beta-U₃O₈, hafnium atom occupying a uranium lattice site (Hf_U) (site 1 of 3), 1/12 substitution | DFT (PBEsol) | lattice constant a: 6.954 Å | lattice constant b: 11.38 Å | lattice constant c: 8.218 Å | mean distance from the doped site to its 7 nearest neighbours: 2.165 Å | change in volume per atom: -1.423 %
La₅Pb₃Se in P6₃/mcm | DFT (r2SCAN) | lattice constant a: 9.718 Å | lattice constant c: 7.231 Å
ilmenite-type NiTiO₃, iridium atom occupying a nickel lattice site (Ir_Ni), 1/8 substitution | DFT (r2SCAN) | lattice constant a: 5.048 Å | lattice constant c: 13.76 Å | mean distance from the doped site to its 6 nearest neighbours: 2.062 Å | change in volume per atom: 0.984 %
GeSb₄STe₆ in P3̄m1, mercury atom occupying an antimony lattice site (Hg_Sb) (next to 6 Te), 1/16 substitution | r2SCAN+rVV10 | lattice constant a: 4.195 Å | lattice constant c: 23.70 Å | mean distance from the doped site to its 6 nearest neighbours: 3.084 Å | change in volume per atom: -1.135 %
stannite Cu₂HgSnSe₄, sulfur atom occupying a selenium lattice site (S_Se), 1/16 substitution | DFT (r2SCAN) | lattice constant a: 5.851 Å | lattice constant c: 11.44 Å | mean distance from the doped site to its 4 nearest neighbours: 2.414 Å | change in volume per atom: -0.909 %
Ti3NbGe8 in C222, Hf substituting for Ti (site 2 of 2), 1 in 6 | DFT (r2SCAN) | lattice constant a: 8.669 Å | lattice constant b: 8.831 Å | lattice constant c: 5.054 Å | mean distance from the doped site to its 10 nearest neighbours: 2.839 Å | change in volume per atom: 1.451 %
NiTeO in P4/nmm | DFT (r2SCAN) | lattice constant a: 3.746 Å | lattice constant c: 7.650 Å
Zr6RhBi2 in P-62m, Pb substituting for Bi, 1 in 6 | DFT (r2SCAN) | lattice constant a: 7.979 Å | lattice constant c: 3.682 Å | mean distance from the doped site to its 9 nearest neighbours: 3.060 Å | change in volume per atom: -0.051 %
RuB in P-6m2, V substituting for Ru, 1 in 18 | DFT (r2SCAN) | lattice constant a: 2.856 Å | lattice constant c: 2.846 Å | mean distance from the doped site to its 6 nearest neighbours: 2.205 Å | change in volume per atom: 0.019 %
MgRh₄In₃ in I4/mmm, thallium atom occupying an indium lattice site (Tl_In) (site 1 of 2), x_Tl = 16.7% | DFT (r2SCAN) | lattice constant a: 4.502 Å | lattice constant c: 12.75 Å | mean distance from the doped site to its 8 nearest neighbours: 2.777 Å | change in volume per atom: 0.908 %
KNa2PO3S in Cm | hybrid DFT (HSE06) | lattice constant a: 7.747 Å | lattice constant b: 7.996 Å | lattice constant c: 5.492 Å
2H-SnS₂ in P3̄m1, beryllium atom occupying a tin lattice site (Be_Sn), 1/9 substitution | r2SCAN+D3(BJ) | lattice constant a: 3.651 Å | lattice constant c: 5.666 Å | mean distance from the doped site to its 6 nearest neighbours: 2.404 Å | change in volume per atom: -5.241 %